DFT results

Within r²SCAN+rVV10, a (010) slab of MgHg2Te3 [No. 44] is found to have a γ_surf of 0.2 J m-2.
Within r2SCAN, a (110) slab of SrCaGa4O8 [No. 44] is found to have a γ_surf of 1.4 J m-2.
Within r²SCAN+rVV10, a (110) slab of LaGaSe2 [No. 6] (remark: may be polar) is found to have a γ_surf of 0.8 J m-2.
Within r2SCAN, a (01-1) slab of CuZn3InS5 [No. 1] is found to have a γ_surf of 0.4 J m-2.
Within r2SCAN, a (100) slab of ZnTaO3 [No. 2] is found to have a γ_surf of 0.7 J m-2.
The (0001) surface of HoMn2 [P63/mmc] was studied in r2SCAN, where its γ_surf equals 1.6 J m-2.
The (100) surface of Mn5Ga2Si [Cmcm] was studied in r2SCAN, where its γ_surf equals 1.6 J m-2.
Within r2SCAN, a (211) slab of cubic SrZrO3 [No. 221] is found to have a γ_surf of 1.4 J m-2.
A (02-21) slab of InSnBr3 [No. 161] was studied in r²SCAN+rVV10 (remark: perhaps lowered by a distortion), where its γ_surf equals 0.2 J m-2.
A (102) slab of LaCu2Ge2 [No. 139] was studied in r2SCAN, where its γ_surf equals 1.2 J m-2.
Within r2SCAN, a (010) slab of Hf5Rh2In4 [No. 55] is found to have a γ_surf of 1.7 J m-2.
The (310) surface of luzonite Ga3AlAs4 [P-43m] was studied in r2SCAN, where its γ_surf equals 0.9 J m-2.
Within r2SCAN, a (11-21) slab of LaNi4Cu [No. 187] is found to have a γ_surf of 1.7 J m-2.
A (041) slab of CsAgThS3 [No. 63] was studied in r²SCAN+rVV10, where its γ_surf equals 0.5 J m-2.
Within r2SCAN, a (101) slab of Li2CoGa8 [No. 123] (no spin) is found to have a γ_surf of 0.8 J m-2.
A (210) slab of Ca2Si2As3P [No. 5] was studied in r2SCAN (remark: perhaps lowered by a distortion), where its γ_surf equals 0.7 J m-2.
A (10-11) slab of Gd2Os3Al [No. 194] was studied in r2SCAN, where its γ_surf equals 1.8 J m-2.
A (02-21) slab of Sc3Mo4 [No. 166] was studied in r2SCAN, where its γ_surf equals 1.8 J m-2.
A (211) slab of Rh2TaGa [No. 225] was studied in r2SCAN, where its γ_surf equals 1.6 J m-2.
The (010) surface of Rb2Pb4O7 [P-1] was studied in r2SCAN, where its γ_surf equals 0.3 J m-2.
The (331) surface of Co2MnSn [Fm-3m] was studied in r2SCAN, where its γ_surf equals 2.0 J m-2.
Within r2SCAN, a (001) slab of Ruddlesden–Popper Sr4V3O10 is found to have a γ_surf of 0.7 J m-2.
Within r²SCAN+rVV10, a (11-1) slab of OsSbSe [No. 14] is found to have a γ_surf of 1.5 J m-2.
Within r2SCAN, a (10-11) slab of Ti3ON [No. 161] is found to have a γ_surf of 2.2 J m-2.
Within r2SCAN, the (01-12) surface of Ag3Zn2SbO6 [R-3c] is found to have a γ_surf of 0.9 J m-2.
A (010) slab of TiNb3C4 [No. 65] was studied in r2SCAN, where its γ_surf equals 1.6 J m-2.
A (121) slab of MnPd4 [No. 87] was studied in r2SCAN, where its γ_surf equals 1.5 J m-2.
Within r²SCAN+rVV10, a (01-12) slab of MgHgSeS [No. 156] is found to have a γ_surf of 0.6 J m-2.
Within r²SCAN+rVV10, a (111) slab of Ba3Pb2(BO3)3Cl [No. 20] (remark: perhaps lowered by a distortion) is found to have a γ_surf of 0.8 J m-2.
The (110) surface of Zn4Sn2O7(O3) [Imm2] was studied in r2SCAN (remark: may be polar), where its γ_surf equals 0.8 J m-2.
The (010) surface of Y3Ni4Zn2 [Amm2] (no spin) was studied in r²SCAN+rVV10, where its γ_surf equals 1.6 J m-2.
Within r2SCAN, a (111) slab of Cd6PdO8 [No. 225] (remark: may be polar) is found to have a γ_surf of 1.4 J m-2.